Computed values

With HISS, we obtain for O vacancy with added N near the amorphous HfO2/amorphous SiO2 interface (in the amorphous HfO2, 5.5 Å away from interface 1) (remark: one site in one model; a lower structure may be missing; not checked against measurements) an energy gain on capture of a free N atom (positive if bound), Fermi level at the centre of the a-HfO2 gap of 3.15 eV.
With HSE, we obtain for N at an O vacancy near the interface of SiO2 with Si-strained Si0.75Ge0.25(001) (within Si0.75Ge0.25, 0.3 Å from interface no. 1) (remark: one site in one model; the defect moves or rebonds away from this site; not checked against measurements) an energy gain upon attaching an isolated nitrogen atom with the electron chemical potential at the VBM of Si0.75Ge0.25 of 5.89 eV.
Calculations on an O vacancy with added N near the interface of amorphous Al2O3 on amorphous InGaZnO4 (5.1 Å into the amorphous Al2O3 from interface 2) with HSE (remark: one site in one model; includes a wider rearrangement of the stack; a lower structure may be missing; the defect moves or rebonds away from this site; an unsure charge correction; not checked against measurements) yield a N binding energy with EF at the valence band edge of a-InGaZnO4 (free-atom reference, positive = bound) of 7.77 eV and an energy gain on capture of a free N atom (positive if bound), Fermi level at the centre of the a-InGaZnO4 gap of 3.83 eV.
Calculations on a regular Si-Si bond with an added N atom near the Si4O5N2/Si(001) interface (in the amorphous Si4O5N2, 0.1 Å away from interface 2) with r²SCAN (remark: one site in one model; a lower state of another sort isn't counted; not checked against measurements) yield a N binding energy at fixed charge state q = 0 (free-atom reference, positive = bound) of 5.77 eV, a dissociation energy to release a free N atom with the Fermi level at the VBM of Si (positive if bound) of 5.77 eV and a binding energy Eb with respect to a free N atom (EF at Si mid-gap, Eb > 0 if bound) of 5.77 eV.
With r²SCAN, we obtain for oxygen vacancy with incorporated nitrogen near the interface of amorphous SiO2 on amorphous InGaZnO4, model 2 (in the amorphous InGaZnO4, 1.2 Å away from interface 1) (remark: one site in one model; the defect moves or rebonds away from this site; a nearby site is lower; a lower state of another sort isn't counted; a lower structure may be missing; includes a wider rearrangement of the stack; an unsure charge correction; not checked against measurements) a N binding energy with EF at the valence band edge of a-InGaZnO4 (free-atom reference, positive = bound) of 5.88 eV.